{"compound": "AgBaSbSe3", "space_group": "P21/m, No. 11", "system": "(010) facet, 8.5 Å thick film", "method": "HISS+SOC", "remark": "doubtful: it includes the strain energy of another functional's geometry", "E_surf [J/m2]": 0.32}
{"compound": "As2IrLaRh", "space_group": "P4/nmm, No. 129", "system": "(100) facet, 8.6 Å thick film", "method": "HSE06", "remark": "doubtful: it includes the strain energy of another functional's geometry", "E_surf [J/m2]": 1.06}
{"compound": "AlO4W", "space_group": "C2/m, No. 12", "system": "(110) facet, 14.5 Å thick film", "method": "LDA", "remark": "doubtful: it includes the strain energy of another functional's geometry", "E_surf [J/m2]": 1.77}
{"compound": "CuGe2PtSr", "space_group": "I-4m2, No. 119", "system": "(100) facet, 12.9 Å thick film", "method": "HSE06", "remark": "doubtful: it includes the strain energy of another functional's geometry", "E_surf [J/m2]": 0.90}
{"compound": "AgAuIn", "space_group": "I4mm, No. 107", "system": "(100) facet, 10.7 Å thick film", "method": "r²SCAN+SOC", "remark": "doubtful: it includes the strain energy of another functional's geometry", "E_surf [J/m2]": 0.80}
{"compound": "InPd2Ti", "space_group": "P63/mmc, No. 194", "system": "(10-10) facet, 3.8 Å thick film", "method": "LDA", "remark": "doubtful: it includes the strain energy of another functional's geometry", "E_surf [J/m2]": 2.16}
{"compound": "Y3Co", "space_group": "Pnma", "system": "(100) surface, 3.4 Å film", "method": "MS1", "remark": "doubtful: it includes the strain energy of another functional's geometry", "E_surf [J/m2]": 1.08}
{"compound": "CrIr", "space_group": "P4/mmm, No. 123", "system": "(101) facet, 4.3 Å thick film", "method": "WC", "remark": "doubtful: it includes the strain energy of another functional's geometry", "E_surf [J/m2]": 2.55}
{"compound": "BiF3", "space_group": "Pnma", "system": "(100) surface, 13.0 Å film", "method": "AM05", "remark": "doubtful: it includes the strain energy of another functional's geometry", "E_surf [J/m2]": 0.76}
{"compound": "Cl5Cs2Ni", "space_group": "I4mm, No. 107", "system": "(100) facet, 14.4 Å thick film", "method": "r²SCAN+rVV10", "remark": "doubtful: it includes the strain energy of another functional's geometry", "E_surf [J/m2]": 0.19}
{"compound": "Ta2Ti2Zn", "space_group": "Fmmm, No. 69", "system": "(001) facet, 11.0 Å thick film", "method": "r2SCAN", "E_surf [J/m2]": 2.37}
{"compound": "BrCs2Hg", "space_group": "Cmcm, No. 63", "system": "(001) facet, 7.7 Å thick film", "method": "r²SCAN+SOC", "remark": "doubtful: it includes the strain energy of another functional's geometry", "E_surf [J/m2]": 0.19}
{"compound": "Ag3AuLa3", "space_group": "Imm2, No. 44", "system": "(100) facet, 9.3 Å thick film", "method": "optPBE-vdW", "remark": "doubtful: it includes the strain energy of another functional's geometry", "E_surf [J/m2]": 0.92}
{"compound": "Al5AsP3Sb", "space_group": "R3m, No. 160", "system": "(11-20) facet, 4.0 Å thick film", "method": "r2SCAN", "E_surf [J/m2]": 0.65}
{"compound": "VMo", "space_group": "Pm-3m", "system": "(110) surface, 10.7 Å film", "method": "r²SCAN+rVV10", "remark": "doubtful: it includes the strain energy of another functional's geometry", "E_surf [J/m2]": 3.18}
{"compound": "Pt4Pd3", "space_group": "Immm", "system": "(010) surface, 9.8 Å film", "method": "r2SCAN", "E_surf [J/m2]": 1.90}